Computed values

At the LAK on r²SCAN geometries level, a Zn atom (bonded to 4 O; 3.90 Å from the defect) at an O vacancy (charge 0; the missing O was bonded to 1 In and 3 Zn; nearest metals Zn at 1.8 Å, Zn at 1.8 Å, Zn at 1.8 Å, In at 2.2 Å and Zn at 3.1 Å) in amorphous In-Zn-O with In:Zn = 1:3 (remark: such values missed their lab check; a learned potential made the glass; includes a lasting rearrangement of the glass) shows a quadrupole coupling C_Q of ⁶⁷Zn of -19.3 MHz.
According to r²SCAN molecular dynamics, one impact of a neutral 50 eV Ar atom on Si(100)-2×1 fully covered by Cl-Si-Si-Cl dimers (incident along the normal, on a line that passes 0.51 Å from Cl 1.9 Å above the top and 0.27 Å from Si at the top, slab at 0 K, depths below the host's highest atom, negative above it) (remark: one trajectory, not a mean) has a gain in potential energy (at 37.6 fs) of 4.80 eV, a gain in potential energy (at 62.5 fs) of 13.12 eV, a gain in potential energy (at 142.2 fs) of 33.52 eV, a gain in potential energy (at 208.2 fs) of 29.04 eV, a gain in potential energy (at 250.2 fs) of 24.92 eV and a gain in potential energy (at 292 fs) of 22.10 eV.
At the transition-state theory on HSE06-D3(BJ)//r²SCAN+rVV10 level, the reaction Cl* + H* → HCl(g) (recombinative desorption) at the two atoms of one dimer (Si-Cl and Si-H) on Si(001)-2×1 with H background coverage around the reaction site and one Ga atom just beneath that site (2.36 nm² surface cell) (remark: r2SCAN+rVV10 missed its lab check on barriers) shows a log10 of the rate constant of crossing the barrier in s⁻¹ (400 °C) of -1.8, a log10 of the rate constant of crossing the barrier in s⁻¹ (600 °C) of 1.7, a log10 of the rate constant of crossing the barrier in s⁻¹ (800 °C) of 3.8 and a log10 of the rate constant of crossing the barrier in s⁻¹ (1000 °C) of 5.4.
According to r²SCAN with HSE06 band edges, Bi$_\text{Ta}$ in B-Ta$_{2}$O$_{5}$ (remark: such peaks were too low in GaN) has an emission peak if radiative (hole capture at charge -1) of 1.54 eV.
According to r2SCAN, an In atom (bonded to 6 O and 1 H; to 5 O without the defect; 2.06 Å from the defect) at interstitial H (charge -1; as H on metal; nearest metals In at 1.9 Å, In at 2.1 Å, Ga at 2.2 Å, Zn at 3.0 Å and Zn at 3.1 Å) in amorphous In-Ga-Zn-O (In:Ga:Zn = 5:1:3) (remark: such values missed their lab check, which had only other elements; a learned potential made the glass; usually not the lowest form at this charge) has a quadrupole coupling C_Q of ¹¹⁵In of -162 MHz and a field-gradient asymmetry η of 0.86.
According to PBE0-D3(BJ)//ωB97X-D3(BJ), the PF + O channel of gas-phase POF dissociation (remark: not checked against measurements) has a bond dissociation energy at 0 K of 6.77 eV.
According to transition-state theory on r²SCAN+rVV10, MoO2Cl2 adsorbed on a full inhibitor layer of (dimethylamino)trimethylsilane (bound by SiMe3(NMe2) + H* → SiC3H9* + C2H7N; 3.4 per nm²) on OH-terminated amorphous InGaZnO$_{4}$ (6.9 OH nm⁻²) (10 Pa gas pressure, 1.16 nm² cell) (remark: not checked against measurements; one patch of a glass that a learned potential made; the slab has a lower form; with estimated vibrations) has a log10 of the equilibrium fractional coverage by the intact molecule, ignoring reactions (400 °C) of -10.9.
According to LC-ωPBE-D3(BJ)/SMD//B3LYP-D4 with no outer waters, [Ce(H$_{2}$O)$_{8}$]^3+ + SO$_{4}$^2- = [Ce(SO$_{4}$)(H$_{2}$O)$_{7}$]^+ + H$_{2}$O (aqueous) (ligand, in any protonation state: sulfate) (remark: the same calculation in ωB97M-V/SMD missed its lab check; the method's mean absolute error on like measurements is 8.8 log units) has a log10 of the binding constant at 25 °C of 10.7.
According to HSE06, Ge$_\text{Zn}$ in zincblende ZnS (lowest formation energy configuration for each q) (remark: not checked against measurements) has a transition level above valence band (+1/0) of 1.65 eV, a pressure coefficient of the transition level's height above the valence band (+1/0) of 26 meV/GPa and a pressure coefficient of the transition level's depth below the conduction band (+1/0) of 37 meV/GPa.
According to CCSD(T)//ωB97X-D3(BJ), the capture of a free electron by vapor-phase Fe(CO)$_{3}$ with dissociation to Fe(CO)$_{2}$⁻ + CO (remark: not checked against measurements; spin-contaminated; a ground state's spin is unsure) has a thermochemical threshold energy at 0 K of 0.52 eV.
According to HSE06, B$_\text{i}$ in baddeleyite-type HfO$_{2}$ (net spin moment: 1 μB for charge +2, 0 μB for charge +1, metastable defect configuration for charge +2) (remark: one charge is never the lowest (negative U); such values missed their lab check) has an emission width at 0 K (electron capture at charge +2) of 0.56 eV.
According to r²SCAN+rVV10, a free-standing (011) film of 7 cation layers cut from polar orthorhombic (Pca21) ZrO2 (polar axis c, bare) (remark: not checked against measurements; it may have no barrier to the lower form; only metastable) has a vacuum level at the polarization's positive face minus that at its negative face of -1.62 eV.
At the PBE0-D3(BJ) on r²SCAN+rVV10 geometries level, one Ne atom in normal-density amorphous SiO$_{2}$ generated by bond switching (at the bottleneck of one simulation cell, within a ring of 8 Si and 8 O, centered 2.15 Å from the nearest atom of the unperturbed glass, shortest contact Ne···O 2.43 Å) (remark: the same calculation in r2SCAN+rVV10 missed its lab check on average over such films; the glass is a bond-switching model) shows a barrier to permeation (highest point of the easiest path through the glass, relative to the free gas) of 0.50 eV and a barrier to diffusion (highest point of the easiest path through the glass, relative to the lowest site) of 0.60 eV.
According to r2SCAN, off-center F_Co in cobalt silicide CoSi (P2$_{1}$3, #198) (remark: not checked against measurements) has a formation energy relative to that of F's most stable site (extreme Co-rich limit, where a native defect costs no energy) of 1.44 eV, a formation energy relative to that of F's most stable site (extreme Si-rich limit, where a native defect costs no energy) of 0.00 eV and a formation energy relative to that of F's most stable site (chemical potentials midway between their two extremes) of 0.00 eV.
At the HSE06 level, oxygen vacancy (V_O) close to the interface between amorphous SiO$_{2}$ and amorphous InGaZnO$_{4}$ (3.0 Å deep in the a-SiO$_{2}$ layer measured from interface 2, bonded to 2 Si) (remark: one site in one model) shows a net spin moment (charge state +2) of 0.00 μB and a shortest distance across the vacancy, Si-Si (charge state +2) of 5.30 Å.
According to ωB97X-D3(BJ), gaseous SnFBr⁺ (doublet, cation of: bromofluorotin) has a zero-point energy of 0.064 eV.
At the RPBE//rev-vdW-DF2 level, the (111) facet of titanium silicide TiSi (Pnma, #62) (outer planes as cut: Ti/Ti/Si/Ti at depths of 0.0/0.3/0.5/0.7 Å, axes: 6.5 × 3.6 × 5.0 Å) (remark: not checked against measurements) shows a surface energy (at mid-range chemical potentials) of 2.4 J/m2.
At the r²SCAN on r²SCAN+rVV10 geometries level, La in place of Hf at the 180° domain wall on (100) in polar orthorhombic (Pca21) HfO2 (with the tetragonal pattern reversed and the polar layers in register, charge -1, defect at (0, 0, 0) of the non-polar parent's cell, one defect per 51 Å² of wall) (remark: not checked against measurements; uncorrected for its images' field, which can attract the wall) shows a binding energy to the wall (positive if they attract) of 0.432 eV and a size of its energy difference between the two domains of 0.003 eV.
At the r2SCAN level, an O atom (neighbours Zn at 1.96 Å (which has 4 O), In at 2.05 Å (4 O), Zn at 2.13 Å (5 O), In at 2.15 Å (6 O); 3.6 Å from the defect) at an O vacancy holding one H (charge -1; as H on metal; the missing O was bonded to 1 In and 2 Zn; nearest metals Zn at 1.9 Å, Zn at 2.2 Å, In at 2.4 Å, In at 2.8 Å and Zn at 3.1 Å) in amorphous In-Ga-Zn-O (In:Ga:Zn = 2:1:3) (remark: not checked against measurements; a learned potential made the glass; it may ionize in a larger cell; metals trap two of the electrons, and in HSE06 such forms are almost never as stable as charge +1; without the cell's charged background, about 0.2 eV higher per unit of positive charge; with the core hole its sign may differ) shows an initial-state O 1s binding-energy shift (relative to its element's mean in the defect-free film) of -0.66 eV and an initial-state O 1s binding-energy shift (relative to the same atom without the defect) of -0.88 eV.
According to optB88-vdW//rev-vdW-DF2, the reaction Ru(CO)2* → Ru(CO)* + CO* on Ru(0001) precovered with 7.9 CO per nm² (1.02 nm² cell) (remark: the same calculation in rev-vdW-DF2 missed its lab check on clean surfaces' barriers; the barrier may be too high, as the path starts above the reactants' lowest state) has an energy of the transition state less that on the clean surface, both relative to the gas of 1.61 eV.
According to HSE06 on r²SCAN+rVV10 geometries, Mg/Hf co-substituted wurtzite GaN with cation-site fractions of 8.33% Mg and 8.33% Hf (no applied stress, one quasirandom Ga$_{40}$Mg$_{4}$Hf$_{4}$N$_{48}$ supercell, lowest-energy route found for polarity inversion of 48 f.u., path unconstrained) has a calculated band gap (at the transition state) of 2.9 eV.
At the r2SCAN level, a Ga atom (neighbours O at 1.82, 1.91 and 1.99 Å; nearest metal Zn at 2.81 Å; 2.94 Å from the defect) with the most spin in its sphere at an O vacancy holding one H (charge 0; as H on metal; the missing O was bonded to 2 Ga and 1 Zn; nearest metals Ga at 1.8 Å, Zn at 2.0 Å, Ga at 2.9 Å, Zn at 3.0 Å and Zn at 3.1 Å) in amorphous Ga-Zn-O with Ga:Zn = 1:1 (remark: not checked against measurements; a learned potential made the glass; this method's Ga and In couplings were 30 to 70% too small in two measured radicals; the isotropic part lacks core polarization; this form is never the stable one in HSE06) shows an isotropic ⁶⁹Ga hyperfine coupling of 2289 MHz, a principal ⁶⁹Ga hyperfine value (smallest in size) of 2219 MHz, a principal ⁶⁹Ga hyperfine value (middle in size) of 2221 MHz and a principal ⁶⁹Ga hyperfine value (largest in size) of 2427 MHz.
According to transition-state theory on r²SCAN+rVV10, the reaction Si-O + HF → Si-F + H-O of one molecule with one Si-O bond in organosilicate glass (SiCOH) with 25% of its bridges as Si-CH$_{2}$-Si (Si$_{32}$C$_{16}$O$_{48}$H$_{32}$ model) (attack at the Si of one SiO4 unit, 1.62 Å bond taken as typical, leaving O shared by 2 Si with a bridging angle of 144°) (remark: not checked against measurements; the glass is a bond-switching model; no tunnelling or back reaction) has a log10 of the prefactor in s⁻¹ (including the zero-point term, 25 °C) of 12.4, a log10 of the rate constant in s⁻¹ (once the molecule is beside the bond, 400 °C) of 1.2, a log10 of the rate per bond in s⁻¹ (in equilibrium with the gas at 1 bar, 400 °C) of -1.8, a log10 of the prefactor in s⁻¹ (including the zero-point term, 400 °C) of 11.9, a log10 of the rate constant in s⁻¹ (once the molecule is beside the bond, 900 °C) of 5.6 and a log10 of the rate per bond in s⁻¹ (in equilibrium with the gas at 1 bar, 900 °C) of 1.3.
According to transition-state theory on CCSD(T)//PBE0-D3(BJ), the gas-phase reaction Ta(tBu)F4 → TaHF4 + Me2C=CH2 (remark: not checked against measurements) has a log10 of the high-pressure rate constant in s⁻¹ (200 °C) of -2.9, a log10 of the high-pressure rate constant in s⁻¹ (300 °C) of -0.2 and a log10 of the high-pressure rate constant in s⁻¹ (400 °C) of 1.7.
According to PBEsol on r²SCAN geometries, an extra Rh atom in amorphous HfO2 (mean over cells' lowest sites) (remark: not checked against measurements; a learned potential made the glass) has a transition level above valence band (+3/+1) of 1.17 eV and a transition level above valence band (+1/-1) of 2.53 eV.
At the DD-PBE0 on HSE06 geometries level, Zn$_\text{Ga}$ in beta-Ga$_{2}$O$_{3}$ (C2/m, #12) (charge 0, spin 1/2, on the Ga site with 4 O at a mean 1.84 Å, about Cs symmetry, nucleus: Zn with 4 O at 1.89 to 2.02 Å, part of the defect, 2.02 Å from the atom with the most spin) shows a quadrupole coupling eQVzz/h of ⁶⁷Zn of 27.6 MHz and a net spin on the atom (in its Voronoi cell) of 0.013 electrons.
According to LAK on r²SCAN geometries, an O atom (bonded to 1 In and 2 Ga at 1.87 to 2.11 Å) in amorphous In-Ga-O with In:Ga = 1:5 (pristine, quenched model 2) (remark: such values missed their lab check; a learned potential made the glass) has a quadrupole coupling C_Q of ¹⁷O of 5.32 MHz.
At the r²SCAN+rVV10 level, a surface Ru atom (bonded to 6 Al and 4 Ru, and to 3 C and Ru of the adsorbate; 0.4 Å above the adsorbate-free surface's top heavy atom) beside intact adsorbed Ru(EtCp)2 on pristine RuAl(110) (adsorbate coverage of 1.00 per nm²) (remark: partly dissociated, with a bond stretched by over 18%; at best metastable, as a reacted form is lower) shows a bond length Ru-Ru (to the adsorbate) of 3.04 Å.
According to r²SCAN+rVV10, a restructured surface of fluorine-containing amorphous Al$_{2}$O$_{3}$ following uptake of 7.2 HF per nm² (1.11 nm² surface cell) (remark: a rebuilt layer, which a real surface needn't reach; one patch of a glass that a learned potential made) has a number of broken back bonds in the cell of 9.
At the PW6B95-D3(BJ)//ωB97X-D3(BJ) level, gaseous RuO2(NH2O)(OH) shows an energy of the triplet relative to the singlet of 32.4 kJ/mol.
According to ωB97X-D3(BJ), the gas-phase ligand exchange Ir(acac)(CO)2 + Si2H6 → IrH(CO)2 + CH3C(O)CHC(CH3)OSiH2SiH3 (acac: acetylacetonate) has a Ir-O distance (reacting bond in the first reactant) of 2.04 Å, a Ir-O Mayer bond order (reacting bond in the first reactant) of 0.94, a Hirshfeld charge on the Ir in the first reactant of 0.09 e, a Si-H distance (reacting bond in the second reactant) of 1.49 Å, a Si-H Mayer bond order (reacting bond in the second reactant) of 0.95 and a Hirshfeld charge on the Si at the reaction site in the second reactant of 0.2 e.
According to HSE06, Ga$_\text{As}$ in zincblende GaAs (net charge +1, spin state S = 3/2, defect symmetry ~Td) (remark: the ground state is unsure) has a net spin on all the As atoms of 1.08 electrons and a net spin on all the Ga atoms of 1.92 electrons.